Calculations on monoclinic ThC₂O₆ (C2/c, no. 15) with r²SCAN yield an average Bader charge of Th of 2.97 e, an average Bader charge of C of 2.40 e and an average Bader charge of O of -1.30 e.